Computed values

| crystal | case | functional | remark | result |
|---|---|---|---|---|
| intermediate local minimum on the gas-phase silylation path from Ir(CH2CHCH2)(CO)3 + Si2H6 to Ir(SiH3)(CO)3 + SiH3CH2CHCH2 | singlet, containing the reactant's Ir–C bond and the product's Ir–Si bond but no other reacting bond | ωB97X-D3(BJ) | - | entropy relative to the separated reactants at 298 K and 1 bar -156.4 J/(mol K); d(Ir–Si) of the additional bond between the reactants 2.41 angstrom; Ir–Si Mayer BO (additional inter-reactant bond) 0.70; Hirshfeld fragment charge (first reactant) 0.17 e |
| a-HfO2 with 6.7 F/nm² | etch step *HfF5 + *O + HF(g) + HF(g) → *HfF5-F + *O-H + HF(g) (HF splitting its H-F bond over HfF5 and O, with a second HF as the proton's relay), at a site where one Hf atom starts bonded to F at 1.89, F at 2.06, F at 2.09, F at 2.15, F at 2.16, O at 1.96 Å, 1.19 nm² cell | ωB97M-V//r2SCAN+rVV10 | not checked against measurements; one patch of a glass that a learned potential made; one site of one small amorphous model; the surface is metastable, as it has a lower form | joint adsorption energy of both molecules prior to reaction, with negative values for bound states -1.39 eV; overall reaction energy, separated reactants to separated products -0.58 eV; most favorable ΔEr among the sites examined, with reactants and products both at infinite separation -0.88 eV; final-state energy before desorption, relative to the separated reactants -1.42 eV |
| the reaction CH2OH* → CHOH* + H* on Si-terminated hexagonal MoSi2(10-11) | - | harmonic transition-state theory on r2SCAN+rVV10//rev-vdW-DF2 | the same calculation in rev-vdW-DF2 missed its lab check on barriers; the surface itself rearranges | log₁₀ of the forward rate constant kf (s⁻¹) at 200 °C 3.3; log₁₀ of the forward rate constant kf (s⁻¹) at 300 °C 5.1; log₁₀ of the forward rate constant kf (s⁻¹) at 400 °C 6.4 |
| adsorbed acacH on Rh(211) | Hacac: acetylacetone (enol) | RPBE//rev-vdW-DF2 | the same calculation in rev-vdW-DF2 missed its lab check | adsorption energy ΔE_ads (exothermic negative) -0.49 eV; formation energy referenced to gas-phase CH4, H2O and H2 5.63 eV |
| one Sc atom on a free-standing trigonal-prismatic (1H) WS2 monolayer with two adjacent S top-bottom pairs missing | at its landing site | r2SCAN+rVV10 | this method missed its lab check | distance of the atom from the monolayer mid-plane 2.09 angstrom |
| In2O3 (amorphous) | O atom (bonded to 4 In at 2.08 to 2.39 Å), defect-free quenched configuration #4 | LAK on r2SCAN geometries | such values missed their lab check; a learned potential made the glass | nuclear quadrupole coupling constant C_Q of ¹⁷O -0.71 MHz |
| the gas-phase dissociative ionization e⁻ + ZrH2F2 → ZrH2F⁺ + F + 2 e⁻ | - | PBE0-D3(BJ)//ωB97X-D3(BJ) | not checked against measurements | thermochemical onset at 0 K 14.31 eV |
| alpha-quartz silica | hydrogen–phosphorus defect pair (H_i–P_Si), lowest formation energy configuration for each q | hybrid DFT (HSE06) | not checked against measurements | relaxation volume in charge state 0 2.7 Å³; dE_f/dε for biaxial strain in the (001) plane, tension positive, q = 0 -4 meV/%; dE_f/dε for uniaxial stress ∥ [100] (ε > 0 in tension, q = 0, min. over orientations) -31 meV/%; maximum ∂E_form/∂ε over orientations, uniaxial tension along [100] with lateral relaxation, charge state 0 32 meV/% |